{"compound": "Si0.5Ge0.5(100)-2×1 with one H saturating the dangling bond of each dimer atom", "system": "etch step (*Si)Ge(OH)3 + H2O(g) + H2O(g) → *SiH + Ge(OH)4(g) + H2O(g) (H2O breaking the last Ge-Si back bond, with a second H2O as the proton's relay; once the site has reacted with 2 H2O), Ge center with bond distances of 1.78, 1.79 and 1.80 Å to O and 2.39 Å to Si before reaction, 2.39 Å bond cleaved, 1.22 nm² simulation cell", "method": "HSE06-D3(BJ)//r²SCAN+rVV10", "remark": "its k-points omit Γ, so the gap may be too wide; one random arrangement of the alloy", "calculated gap between the highest occupied and lowest unoccupied levels of the thin slab before reaction, including surface states [eV]": 2.18, "vacuum-aligned HOMO level of the starting slab [eV]": -5.21, "pre-reaction lowest unoccupied energy level of the slab with respect to vacuum [eV]": -3.03}
{"compound": "amorphous SiO2 with 4.1 OH per nm²", "system": "reaction O-H* + (O)2Zr(NEtMe)2* → (O)3Zr(NEtMe)* + HNEtMe (later ligand exchange; following O-H* + Zr(NEtMe)4 → O-Zr(NEtMe)3* + HNEtMe and then O-H* + O-Zr(NEtMe)3* → (O)2Zr(NEtMe)2* + HNEtMe; the grafted Zr is bonded to two O of the surface), 1.45 nm² cell", "method": "HSE06-D3(BJ)//r²SCAN+rVV10", "remark": "may be largely strain; one patch of a glass that a learned potential made", "calculated band gap of the thin slab after the reaction step (surface states included, any gas-phase product removed) [eV]": 5.00, "energy of the slab's highest occupied state with respect to vacuum after reaction and desorption of any gaseous byproduct [eV]": -6.51, "E_LUMO − E_vac of the slab after reaction, with any gaseous byproduct removed [eV]": -1.51}